HBr (space group I4mm) by MS2 (remark: doubtful: it includes the strain energy of another functional's geometry) -> energy relative to the Cmc21 structure 20.58 meV/atom
SiSe (space group Fm-3m) by HSE06 (remark: doubtful: it includes the strain energy of another functional's geometry) -> energy relative to the Cmc21 structure 493.4 meV/atom